First-principles data

According to transition-state theory on r2SCAN-D4//PBE0-D3(BJ), the gas-phase reaction AlMe2(nBu) → AlHMe2 + C4H8 (C4H8: 1-butene) (remark: not checked against measurements; the saddle lies below the separated products) has a log10 of the high-pressure rate constant in s⁻¹ (200 °C) of 1.5, a log10 of the high-pressure rate constant in s⁻¹ (300 °C) of 3.6 and a log10 of the high-pressure rate constant in s⁻¹ (400 °C) of 5.1.

At the transition-state theory on ωB97M(2)//PBE0-D3(BJ) level, the gas-phase reaction TaF4(OiPr) → TaF4(OH) + propene (remark: not checked against measurements) shows a log10 of the high-pressure rate constant in s⁻¹ (200 °C) of -6.7, a log10 of the high-pressure rate constant in s⁻¹ (300 °C) of -3.2 and a log10 of the high-pressure rate constant in s⁻¹ (400 °C) of -0.8.

At the transition-state theory on CCSD(T)//PBE0-D3(BJ) level, the gas-phase reaction Pb(OMe)4 → PbH(OMe)3 + HCHO (remark: not checked against measurements) shows a log10 of the high-pressure rate constant in s⁻¹ (200 °C) of -8.4, a log10 of the high-pressure rate constant in s⁻¹ (300 °C) of -4.6 and a log10 of the high-pressure rate constant in s⁻¹ (400 °C) of -1.9.

At the transition-state theory on PBE0-D3(BJ) level, the gas-phase reaction SiH3(OEt) → SiH2 + EtOH (remark: not checked against measurements; the saddle lies below the separated products) shows a log10 of the high-pressure rate constant in s⁻¹ (200 °C) of -20.2, a log10 of the high-pressure rate constant in s⁻¹ (300 °C) of -14.3 and a log10 of the high-pressure rate constant in s⁻¹ (400 °C) of -10.1.

According to transition-state theory on ωB97M(2)//ωB97M-V, the gas-phase reaction CdH2 → Cd + H2 (remark: not checked against measurements) has a log10 of the high-pressure rate constant in s⁻¹ (200 °C) of -20.1, a log10 of the high-pressure rate constant in s⁻¹ (300 °C) of -14.1 and a log10 of the high-pressure rate constant in s⁻¹ (400 °C) of -9.8.

At the transition-state theory on CCSD(T)//PBE0-D3(BJ) level, the gas-phase reaction SiMe3(OEt) → SiHMe3 + MeCHO (remark: not checked against measurements) shows a log10 of the high-pressure rate constant in s⁻¹ (200 °C) of -21.0, a log10 of the high-pressure rate constant in s⁻¹ (300 °C) of -15.0 and a log10 of the high-pressure rate constant in s⁻¹ (400 °C) of -10.8.

At the transition-state theory on r2SCAN-D4//PBE0-D3(BJ) level, the gas-phase reaction Zr(tBu)(OMe)3 → ZrH(OMe)3 + Me2C=CH2 (remark: not checked against measurements) shows a log10 of the high-pressure rate constant in s⁻¹ (200 °C) of -1.1, a log10 of the high-pressure rate constant in s⁻¹ (300 °C) of 1.4 and a log10 of the high-pressure rate constant in s⁻¹ (400 °C) of 3.2.

At the transition-state theory on ωB97M(2)//PBE0-D3(BJ) level, the gas-phase reaction Ga(nBu)Cl2 → GaHCl2 + C4H8 (C4H8: 1-butene) (remark: not checked against measurements) shows a log10 of the high-pressure rate constant in s⁻¹ (200 °C) of -6.8, a log10 of the high-pressure rate constant in s⁻¹ (300 °C) of -3.3 and a log10 of the high-pressure rate constant in s⁻¹ (400 °C) of -0.8.

According to transition-state theory on ωB97M-V//PBE0-D3(BJ), the gas-phase reaction ZnH(iPr) → ZnH2 + propene (remark: not checked against measurements) has a log10 of the high-pressure rate constant in s⁻¹ (200 °C) of -7.3, a log10 of the high-pressure rate constant in s⁻¹ (300 °C) of -3.7 and a log10 of the high-pressure rate constant in s⁻¹ (400 °C) of -1.1.

At the transition-state theory on CCSD(T)//PBE0-D3(BJ) level, the gas-phase reaction ZnH(tBu) → ZnH2 + Me2C=CH2 (remark: not checked against measurements) shows a log10 of the high-pressure rate constant in s⁻¹ (200 °C) of -7.2, a log10 of the high-pressure rate constant in s⁻¹ (300 °C) of -3.5 and a log10 of the high-pressure rate constant in s⁻¹ (400 °C) of -0.9.

According to transition-state theory on ωB97M(2)//PBE0-D3(BJ), the gas-phase reaction SiCl3(NEt2) → SiCl3(NHEt) + C2H4 (remark: not checked against measurements) has a log10 of the high-pressure rate constant in s⁻¹ (200 °C) of -20.9, a log10 of the high-pressure rate constant in s⁻¹ (300 °C) of -14.8 and a log10 of the high-pressure rate constant in s⁻¹ (400 °C) of -10.5.

At the transition-state theory on ωB97M-V//PBE0-D3(BJ) level, the gas-phase reaction ZnH(SH) → Zn + H2S (remark: not checked against measurements; spin-contaminated) shows a log10 of the high-pressure rate constant in s⁻¹ (200 °C) of -17.8, a log10 of the high-pressure rate constant in s⁻¹ (300 °C) of -12.3 and a log10 of the high-pressure rate constant in s⁻¹ (400 °C) of -8.4.

According to transition-state theory on CCSD(T)//PBE0-D3(BJ), the gas-phase reaction AlMe2(tBu) → AlHMe2 + Me2C=CH2 (remark: not checked against measurements) has a log10 of the high-pressure rate constant in s⁻¹ (200 °C) of -2.7, a log10 of the high-pressure rate constant in s⁻¹ (300 °C) of -0.1 and a log10 of the high-pressure rate constant in s⁻¹ (400 °C) of 1.8.

According to transition-state theory on ωB97M(2)//PBE0-D3(BJ), the gas-phase reaction TaHCl4 → TaCl3 + HCl (remark: not checked against measurements; the program warned about an electronic state) has a log10 of the high-pressure rate constant in s⁻¹ (200 °C) of -12.8, a log10 of the high-pressure rate constant in s⁻¹ (300 °C) of -8.2 and a log10 of the high-pressure rate constant in s⁻¹ (400 °C) of -5.0.

At the transition-state theory on ωB97M-V//PBE0-D3(BJ) level, the gas-phase reaction AlMe2(NHEt) → AlHMe2 + HN=CHMe (remark: not checked against measurements; the saddle lies below the separated products) shows a log10 of the high-pressure rate constant in s⁻¹ (200 °C) of -3.9, a log10 of the high-pressure rate constant in s⁻¹ (300 °C) of -0.9 and a log10 of the high-pressure rate constant in s⁻¹ (400 °C) of 1.2.

At the transition-state theory on r2SCAN-D4//PBE0-D3(BJ) level, the gas-phase reaction Sn(NEtMe)4 → SnH(NEtMe)3 + MeN=CHMe (remark: not checked against measurements) shows a log10 of the high-pressure rate constant in s⁻¹ (200 °C) of -8.6, a log10 of the high-pressure rate constant in s⁻¹ (300 °C) of -4.8 and a log10 of the high-pressure rate constant in s⁻¹ (400 °C) of -2.1.

At the transition-state theory on ωB97M(2)//PBE0-D3(BJ) level, the gas-phase reaction BCl2(OEt) → BCl2(OH) + C2H4 (remark: not checked against measurements) shows a log10 of the high-pressure rate constant in s⁻¹ (200 °C) of -14.5, a log10 of the high-pressure rate constant in s⁻¹ (300 °C) of -9.6 and a log10 of the high-pressure rate constant in s⁻¹ (400 °C) of -6.1.

According to transition-state theory on ωB97M-V//PBE0-D3(BJ), the gas-phase reaction PH2(OEt) → PH + EtOH (remark: not checked against measurements; the products need a change of spin) has a log10 of the high-pressure rate constant in s⁻¹ (200 °C) of -16.0, a log10 of the high-pressure rate constant in s⁻¹ (300 °C) of -10.7 and a log10 of the high-pressure rate constant in s⁻¹ (400 °C) of -7.1.

At the transition-state theory on PBE0-D3(BJ) level, the gas-phase reaction Hf(NHEt)(NMe2)3 → HfH(NMe2)3 + HN=CHMe (remark: not checked against measurements; the saddle lies below the separated products) shows a log10 of the high-pressure rate constant in s⁻¹ (200 °C) of -6.2, a log10 of the high-pressure rate constant in s⁻¹ (300 °C) of -2.8 and a log10 of the high-pressure rate constant in s⁻¹ (400 °C) of -0.5.

At the transition-state theory on ωB97M(2)//PBE0-D3(BJ) level, the gas-phase reaction SnCl3(NHtBu) → SnCl3(NH2) + Me2C=CH2 (remark: not checked against measurements) shows a log10 of the high-pressure rate constant in s⁻¹ (200 °C) of -16.3, a log10 of the high-pressure rate constant in s⁻¹ (300 °C) of -11.0 and a log10 of the high-pressure rate constant in s⁻¹ (400 °C) of -7.2.

According to transition-state theory on PBE0-D3(BJ), the gas-phase reaction Sn(OMe)4 → SnH(OMe)3 + HCHO (remark: not checked against measurements) has a log10 of the high-pressure rate constant in s⁻¹ (200 °C) of -9.6, a log10 of the high-pressure rate constant in s⁻¹ (300 °C) of -5.6 and a log10 of the high-pressure rate constant in s⁻¹ (400 °C) of -2.7.

At the transition-state theory on ωB97M(2)//ωB97M-V level, the gas-phase reaction SeH(OMe) → SeH2 + HCHO (remark: not checked against measurements) shows a log10 of the high-pressure rate constant in s⁻¹ (200 °C) of -17.2, a log10 of the high-pressure rate constant in s⁻¹ (300 °C) of -11.9 and a log10 of the high-pressure rate constant in s⁻¹ (400 °C) of -8.3.

At the transition-state theory on CCSD(T)//PBE0-D3(BJ) level, the gas-phase reaction GaCl2(NEt2) → GaCl2(NHEt) + C2H4 (remark: not checked against measurements) shows a log10 of the high-pressure rate constant in s⁻¹ (200 °C) of -20.1, a log10 of the high-pressure rate constant in s⁻¹ (300 °C) of -14.2 and a log10 of the high-pressure rate constant in s⁻¹ (400 °C) of -10.0.

According to transition-state theory on ωB97M(2)//PBE0-D3(BJ), the gas-phase reaction SiMe3(OiPr) → SiMe3(OH) + propene (remark: not checked against measurements) has a log10 of the high-pressure rate constant in s⁻¹ (200 °C) of -15.1, a log10 of the high-pressure rate constant in s⁻¹ (300 °C) of -10.0 and a log10 of the high-pressure rate constant in s⁻¹ (400 °C) of -6.5.